DFT results

| Formula | Symmetry | System | Method | Remark | Result |
|---|---|---|---|---|---|
| clean TiN(100) | - | reaction Ru(EtCp)2 → C14H17Ru* + H* (by C-H scission, on the surface's metal atoms; Ru(EtCp)2 = bis(ethylcyclopentadienyl)ruthenium) at a full inhibitor layer of 1,3-dimethylimidazol-2-ylidene (bound by IMe → C5H7N2* + ½ H2; 3.4 per nm²), less one molecule per cell,, 1.78 nm² periodic slab, gas held at 10 Pa | transition-state theory on rev-vdW-DF2//r²SCAN+rVV10 | not checked against measurements; a higher saddle may lie on the way; an unconfirmed saddle; with estimated vibrations | k_B T² d ln k/dT for the reaction from the adsorbed state at 250 °C 1.71 eV; log10(k/s⁻¹) from the adsorbed state at 250 °C -3.0; log10 of the reaction probability per impingement at T = 250 °C -14.6 |
| ordered Hf0.5Zr0.5O2 | Cmmm, no. 65 | antimony at the zirconium position (Sb_{Zr}) | DD-RSH-CAM | this method missed its lab check | trap level E_t − E_v (+/−) 4.36 eV; trap depth E_c − E_t (+/−) 2.09 eV |
| H/Cu(111) penetration TS | - | the most weakly bound atom of an adsorbed layer of 9.9 H atoms/nm² (5 per cell), with the others left on the surface, between its most stable site up to 2.15 Å deep and that 2.15 to 4.3 Å deep | rev-vdW-DF2 | - | wavenumber ν̃ of the lower of two localised H modes across the path in a static lattice 1462 cm⁻¹; vibrational wavenumber of H in the frozen host (upper of two modes normal to the path) 1512 cm⁻¹ |
| gas-phase DI process e⁻ + SnCl2(NH3) → 2e⁻ + SnCl2⁺ + NH3 | - | - | ωB97M-V//ωB97X-D3(BJ) | not checked against measurements | reaction threshold energy from thermochemistry at 0 K 10.85 eV |
| Ti adlayer on the mixed Si/Ti-terminated Ti5Si3(0001) surface | - | surface cell area 1.44 nm² | RPBE//rev-vdW-DF2 | not checked against measurements; lies above a mixture of thinner and denser layers in rev-vdW-DF2; its magnetic state may differ from rev-vdW-DF2's | E_form per adsorbate (mean, 6.9 nm⁻², μ_Ti = bulk Ti) 0.04 eV; E_form per adsorbate (mean, 8.3 nm⁻², μ_Ti = bulk Ti) 0.08 eV; E_form per adsorbate (mean, 9.7 nm⁻², μ_Ti = bulk Ti) 0.09 eV; E_form per adsorbate (mean, 11.1 nm⁻², μ_Ti = bulk Ti) 0.10 eV |
| In-Ga-Zn oxide (amorphous, 2:1:2 metal atomic ratio) | - | O atom (bonded to 1 Ga and 3 Zn at 1.90 to 2.13 Å), defect-free quenched configuration #3 | HSE06 on r²SCAN geometries | such values missed their lab check; a learned potential made the glass | ¹⁷O quadrupolar coupling constant C_Q 1.95 MHz |
| TiO2 (anatase, 8 f.u. cell, 1 Hf in place of Ti) | - | (101) film at +2% biaxial strain, space group P1, the ideal anatase cell's axes | r²SCAN+rVV10 | not checked against measurements | cell length a 3.753 Å; b-axis length 3.876 Å; lattice constant c 9.816 Å; formula-unit volume 35.68 Å^3; maximum angular distortion of the unit cell from 90° 1.6 deg |
| interface between fcc Rh(111) and CsCl-type RuAl(110) | - | stack given from the bottom up, 10/5 in-plane cell matching, maximum strain 2.5%, parallel close-packed rows | PBEsol + Landauer transport | the same calculation in r2SCAN missed its lab check on sharp joins of pure metals; an idealized interface | specific resistance 0.934 fΩ m²; average probability that an electron coming from the lower Rh is reflected 70.2 %; average electron reflection probability on incidence from the upper RuAl 51.9 %; area-normalized Landauer conductance 0.6542 ×10¹⁵ S/m² |
| H-terminated Ge(100)-(2×1) (one H per dimer atom) | - | band of the skeletal bend at Ge bonded to three Ge and N (mixed with the torsion of CH3 bonded to N; motion of the slab's own bonds; one mode per cell) at the reacting site after the step Ge-H* + SiMe3(NMe2) → Ge-NMe2* + SiHMe3, cell area 1.3 nm² | PBEsol | not checked against measurements; the product may have lower forms; rough, from few k-points | in-plane infrared intensity I_x + I_y per cell 31 km/mol |
| MoSi2 | I4/mmm | dissolved Ti, rich limits set by the pure elements or spontaneous vacancies, ignoring other compounds | optB86b-vdW on r²SCAN geometries | the same calculation in r2SCAN missed its lab check; may not be converged with the cell's size; this route is in doubt | activation energy for Mo-vacancy-mediated diffusion at equilibrium under Mo-rich conditions, referenced to the most stable site 9.49 eV; equilibrium activation energy for diffusion by the Mo vacancy mechanism, relative to its most stable site (Si-rich limit) 8.01 eV |
| ferroelectric orthorhombic hafnium oxide | - | palladium at the hafnium position (Pd_{Hf}) | DD-RSH-CAM | - | d_min(Pd–O), q = -4 2.06 Å; magnitude of the Pd displacement from its lattice site for defect charge -4 1.15 Å |
| gas-phase reaction RuCp(SiH3)(CO)2 → RuCp(CO)2 + SiH3 | - | - | a collision-limit estimate on r²SCAN-D4//PBE0-D3(BJ) | not checked against measurements | log₁₀ of the upper-bound high-pressure-limit rate coefficient in s⁻¹ at 200 °C -13.1; log₁₀ of the upper-bound high-pressure-limit rate coefficient in s⁻¹ at 300 °C -7.6; log₁₀ of the upper-bound high-pressure-limit rate coefficient in s⁻¹ at 400 °C -3.7 |
| amorphous SiO2 with a surface OH concentration of 4.1 per nm² | - | reaction O-H* + (O)2AlMe* → (O)3Al* + CH4 (later ligand exchange; following O-H* + AlMe3 → O-AlMe2* + CH4 and then O-H* + O-AlMe2* → (O)2AlMe* + CH4; the grafted Al is bonded to two O and one OH of the surface), 1.45 nm² surface cell | r²SCAN+rVV10 | one patch of a glass that a learned potential made | Bader charge on the reacting O atom in the transition state -1.56 e; Bader charge on the reacting H atom in the transition state 0.49 e; Bader charge on the reacting Al atom in the transition state 2.57 e; Bader charge on the reacting C atom in the transition state -0.67 e |
| amorphous InGaZnO4 with a low mass density of 4.75 g cm⁻³ | - | O atom (bonded to 1 In and 2 Ga; 2.57 Å from the defect) at an O vacancy (charge +2; the missing O was bonded to 3 In; nearest metals In at 2.3 Å, In at 2.5 Å, In at 2.7 Å, Ga at 3.2 Å and Ga at 3.6 Å) | r²SCAN | not checked against measurements; a learned potential made the glass; without the cell's charged background, about 0.2 eV higher per unit of positive charge; with the core hole its sign may differ | initial-state O 1s core-level binding energy shift relative to the O average in the defect-free film 0.83 eV; initial-state ΔBE(O 1s) vs. the same atom without the defect 0.18 eV |
| β-silicon nitride | - | boron–phosphorus defect pair (B_{Si}–P_{Si}), charge +1, spin 1/2, about C1 symmetry, nucleus: N with 3 Si at 1.74 to 1.75 Å, 2.77 Å from the atom with the most spin | HSE06 | - | a_iso(¹⁴N) 7.89 MHz; ¹⁴N dipolar HFCC A_dip (A∥ = A_iso + 2A_dip) 5.84 MHz; quadrupolar coupling constant C_Q for nitrogen-14 -1.38 MHz; η_Q 0.09; Voronoi spin population of the atom 0.102 electrons; s contribution to the site's PAW-sphere spin magnetisation 0.004 electrons |
| C_i near the SiO2/4H-SiC interface, polar (0001) and (000-1) faces | - | depth 2.2 Å in a-SiO2 from interface 2 with the C face (000-1) of 4H-SiC, bonding 2O+1Si (charge +2) and 1O+2Si (charge -2) | r²SCAN | one site in one model; a metastable level in HSE06; includes a wider rearrangement of the stack; the same calculation in HSE06 missed its lab check | position of the +2/+1 charge transition level relative to the valence-band maximum of 4H-SiC 0.15 eV; position of the +1/0 charge transition level relative to the valence-band maximum of 4H-SiC 0.37 eV |